Simulation summary

r2SCAN ΔSCF gives a Ga atom (with a share of the trapped electrons; neighbours O at 1.86, 1.87 and 1.95 Å; nearest metal Zn at 2.64 Å; 1.52 Å from the defect) at an O vacancy (charge 0; the missing O was bonded to 1 In, 2 Ga and 1 Zn; nearest metals Ga at 1.5 Å, Zn at 1.7 Å, Ga at 2.4 Å, In at 2.5 Å and In at 3.5 Å) in amorphous InGaZnO4 (cooled at 270 K/ps) (remark: not checked against measurements; a learned potential made the glass) a Ga 2p core-level shift (CLS) from the mean Ga binding energy in the pristine film of -0.70 eV.

PBEsol ΔSCF on r2SCAN geometries predicts that the V_Ga–Al_Ga pair in GaN (gallium nitride) (charge -3, atom: Ga with 4 N at 1.85 to 1.99 Å, 3.1 Å from the defect) (remark: such values missed their lab check, which had only other elements) has a Ga 2p core-level shift relative to the perfect crystal of -1.38 eV.

r2SCAN ΔSCF predicts that the metal atom (of those within 4 Å) whose 1s level changes most at interstitial H (charge +1) in amorphous indium gallium zinc oxide with an atomic ratio of In:Ga:Zn = 2:2:1 (remark: not checked against measurements; a learned potential made the glass; without the cell's charged background, about 0.2 eV higher per unit of positive charge; some sites include a lasting rearrangement of the glass) has a Ga 2p ⟨ΔEb⟩ over 11 Ga sites (zero at the mean Ga binding energy of the film without defects) of 0.38 eV, a Ga 2p CLS (min. of 11 Ga sites, site BE minus average Ga BE in the defect-free film) of -0.11 eV, a Ga 2p core-level binding energy shift relative to the Ga average in the defect-free film (maximum over 11 sites where the atom is Ga) of 0.94 eV, a mean shift in Ga 2p core-electron binding energy (ΔCEBE) across the 8 sites whose first coordination shell is 4 O, measured from the Ga average in the defect-free film of 0.37 eV, a mean shift in Ga 2p core-electron binding energy (ΔCEBE) across the 3 sites whose first coordination shell is 5 O, measured from the Ga average in the defect-free film of 0.41 eV and an In 3d ⟨ΔEb⟩ over 11 In sites (zero at the mean In binding energy of the film without defects) of 0.25 eV.

HSE06 ΔSCF on r2SCAN geometries gives a Ga atom (with a share of the trapped electrons; neighbours O at 1.84 and 1.86 Å; nearest metal In at 2.76 Å; 2.09 Å from the defect) at an O vacancy holding one H (charge -1; as H on metal; the missing O was bonded to 1 In and 2 Ga; nearest metals Ga at 1.9 Å, Ga at 2.1 Å, In at 2.2 Å, In at 3.5 Å and Ga at 3.7 Å) in amorphous ternary oxide containing indium and gallium in a mole ratio of 1 to 1 (remark: not checked against measurements; a learned potential made the glass; metals trap two of the electrons, and in HSE06 such forms are almost never as stable as charge +1; without the cell's charged background, about 0.2 eV higher per unit of positive charge) a Ga 2p core-level shift (CLS) from the mean Ga binding energy in the pristine film of -0.42 eV.